Calculated properties

Q: What does r2SCAN give for Co2Ni3PtSi6 (Pm)?
A: The mean density of states in a window of roughly ±0.4 eV centred on E_F is 0.255 states/eV per atom and the excess enthalpy over a mechanical mixture of P21/m CoNi2Si3 and P21/m CoPt2Si3 is 13.96 meV/atom.

Q: What does SG4 give for a neutral Se vacancy (next to 1 Pt and 2 Te) in a sheet of PtTeSe4 (36-atom cell)?
A: The computed widest gap in the density of states around E_F is 0.637 eV and the computed energy gap between occupied and unoccupied states is 0.637 eV.

Task: estimate the SG4 result for the Pb3CdS4 (100) surface (Imm2) (8.1 Å film).
Answer: ionization potential (IP) 4.7 eV

Task: estimate the HISS result for nitrogen substituting for oxygen (site 4 of 4) in LaTiP2O8 (C2) (1 in 32).
Answer: computed energy gap between occupied and unoccupied states 3.867 eV, cell spin magnetic moment 3 μ_B and largest local spin magnetic moment μ_spin 0.765 μ_B

Task: estimate the GW (G0W0@r2SCAN) result for BeZnS2 (Cm).
Answer: computed energy band gap 4.2 eV

Task: estimate the LDA result for Fe2CuAl3 (P4/mmm).
Answer: net spin moment 0.1 μB per atom

Q: What does r2SCAN give for the VFeGa (110) surface (I4mm) (14.1 Å film)?
A: The surface energy is 1.9 J m-2.

Q: What does r2SCAN+rVV10 give for the (10-10) surface of MnNiSe2 (P-3m1) (6.3 Å film) (remark: doubtful: it includes the strain energy of another functional's geometry)?
A: The surface energy is 0.6 J m-2.

Q: What does MS1 give for a neutral native phosphorus interstitial in B4P2AsSb (P-4m2) (32-atom cell)?
A: The cell spin magnetic moment is 1 μ_B and the largest local spin magnetic moment μ_spin is 0.234 μ_B.

Q: What does HSE12s give for tungsten substituting for platinum in A15 Nb3Pt (Pm-3n) (1 in 8)?
A: The mean density of states in a window of roughly ±0.4 eV centred on E_F is 0.774 states/eV per atom.

Q: What does PBEsol give for Zn3CuO4 (Pm-3m)?
A: The bulk modulus B_0 is 192 GPa.

Q: What does PBEsol give for the BaPdSbO6 (11-20) surface (P312) (5.3 Å film)?
A: The mean density of states in a window of roughly ±0.2 eV centred on E_F is 0.624 states/eV per atom.

Task: estimate the PBEsol result for the ErNiAl (10-10) surface (P-62m) (6.0 Å film).
Answer: E_vac − E_F 2.9 eV

Task: estimate the HSE06@PBE result for Li3SbS3 (R-3).
Answer: computed widest gap in the density of states around E_F 2.679 eV and computed energy gap between occupied and unoccupied states 2.679 eV

Q: What does PBEsol give for Cu substituting for Ni (4-fold site) in Sr2RhNi3Sb4 (C222) (1 in 9)?
A: The mean density of states in a window of roughly ±0.4 eV centred on E_F is 0.584 states/eV per atom.

Task: estimate the PBEsol result for PbInGaO4 (Imma).
Answer: ΔE_f -1.6 eV/atom

Task: estimate the r2SCAN result for NaBaSrO6I (F-43m).
Answer: computed energy band gap 2.3 eV

Q: What does r2SCAN give for a neutral zirconium-on-niobium antisite defect in Zr3NbC2N2 (R-3m) (32-atom cell)?
A: The mean radial displacement of the defect's first coordination shell (positive outward) is 0.037 Å and the largest host-atom relaxation distance is 0.038 Å.

Task: estimate the TM result for a neutral copper interstitial in Hf2Se3Te (Cm) (36-atom cell, from the pure elements) (remark: doubtful: it includes the strain energy of another functional's geometry).
Answer: defect formation enthalpy ΔH_f 0.6 eV

Task: estimate the HSE12s result for the PbMn2O6 (11-20) surface (P-31m) (4.9 Å film) (remark: not the ground state).
Answer: computed energy band gap 1.8 eV

Task: estimate the r2SCAN result for the (11-20) surface of CrMoCN (P-3m1) (5.5 Å film) (remark: doubtful: differences from other cells or methods may come from unequal k-meshes, smearings or other settings).
Answer: largest local spin magnetic moment μ_spin 2.017 μ_B

Q: What does HSE06 give for antimony substituting for tellurium in K2PtTe2 (C2/m) (1 in 14) (remark: doubtful: it includes the strain energy of another functional's geometry)?
A: The ΔE_sub is 1.4 eV.

Task: estimate the r2SCAN+D3(BJ) result for an atomically thin sheet of Hf2Ti2Se5Te3 (Pm) (1 layer).
Answer: E_vac − E_F 5.1 eV

Task: estimate the AM05 result for a neutral rhodium-on-cobalt antisite defect in SrRhCoSi2 (I-4m2) (25-atom cell, from the pure elements) (remark: doubtful: it includes the strain energy of another functional's geometry).
Answer: defect formation enthalpy ΔH_f -1.1 eV